* Sc2TiZn6 (P6/mmm): optB88-vdW N(E) within ~0.2 eV of EF 0.719 states/eV per atom, near-EF spin polarization -11.17 %, highest spin moment of any atom 0.598 Bohr magnetons
* Cd4ZnS5 (Cm), Ga substituting for Cd (Ga_Cd) (site 4 of 4), 1-in-12 replacement: r²SCAN unit cell dimension a 7.055 Å, lattice constant b 4.076 Å, c lattice constant 16.91 Å, ⟨d⟩ from the doped site to its 4 NNs 2.333 Å, ΔV/V (per-atom volumes) -0.424 %
* RbPt2Se2S (C2/m): HSE conduction-band effective mass 0.41 mₑ
* Ba2Pd4AuGe3 (P-4m2), neutral Ge-site vacancy (V_Ge) (4-fold site), simulation box of 30 atoms: GGA-PBEsol N(E) within ~0.4 eV of EF 0.498 states/eV per atom
* Ta4Mo3 (R3m): GGA-PBEsol min. optical phonon freq. at Γ (imag. as negative) 121.0 cm⁻¹
* V4AuC2S (P-6m2), Ti substituting for V (site 2 of 2), 1 in 16: r²SCAN substitution energy E_sub -0.9 eV
* Na5AgAs2S8 (Pm): PET-OMAD-S (machine-learned potential) formation energy per atom -0.6 eV per atom
* AlSnO3 (P-31m), (10-11) surface, 10.8 Å film: mBEEF (remark: doubtful: it includes the strain energy of another functional's geometry) surface energy γ 1.5 J/m^2